Relaxed structures from a DFT study of the gas-phase abstraction Ta(CH3O)5 + NH2 → Ta(CH3O)4(HCHO) + NH3

They can include metastable forms and fragments. Learned potentials proposed many of the starting structures.

The products' complex (5 C, 17 H, 1 N, 5 O and 1 Ta atoms, doublet), relaxed in ωB97X-D3(BJ):
29
pbc="F F F"
Ta 0.336 0.376 -0.047
C -1.673 2.499 -1.142
H -2.066 2.643 -0.118
H -2.458 2.023 -1.762
H -1.465 3.492 -1.577
O -0.511 1.728 -1.124
C 3.341 0.746 0.496
H 3.917 0.508 -0.415
H 3.86 1.553 1.039
H 3.307 -0.153 1.136
O 2.045 1.162 0.153
C -1.146 0.483 2.666
H -0.611 -0.442 2.948
H -2.218 0.239 2.528
H -1.073 1.201 3.501
O -0.604 1.04 1.505
C 0.811 -2.626 0.696
H 1.645 -3.073 1.264
H -0.12 -3.126 1.032
H 0.959 -2.844 -0.378
O 0.752 -1.249 0.921
C 0.075 -0.742 -2.881
H -1.731 -1.021 -1.391
H -0.391 0.177 -3.268
H 0.407 -1.522 -3.578
O 0.71 -0.67 -1.711
N -1.731 -0.73 -0.412
H -1.839 -1.553 0.17
H -2.525 -0.119 -0.251

The reactants' complex (5 C, 17 H, 1 N, 5 O and 1 Ta atoms, doublet), relaxed in ωB97X-D3(BJ):
29
pbc="F F F"
Ta 0.081 0.403 0.024
C 0.834 -1.483 2.378
H 0.791 -2.567 2.585
H 0.029 -0.971 2.935
H 1.797 -1.098 2.759
O 0.743 -1.247 0.996
C 2.985 1.347 -0.237
H 3.591 0.755 0.471
H 3.424 2.356 -0.315
H 3.028 0.86 -1.227
O 1.659 1.442 0.216
C -2.079 1.413 2.011
H -2.725 0.554 2.28
H -2.565 1.968 1.189
H -2.012 2.071 2.895
O -0.803 0.987 1.632
C -1.727 1.398 -2.28
H -1.128 0.785 -2.976
H -1.85 2.406 -2.711
H -2.729 0.941 -2.182
O -1.1 1.483 -1.032
C 0.882 -1.817 -2.058
H 1.168 -2.502 -1.238
H 1.702 -1.798 -2.797
H -0.014 -2.221 -2.567
O 0.642 -0.533 -1.568
N -1.44 -1.282 0.141
H -1.906 -1.487 1.023
H -1.278 -2.161 -0.347
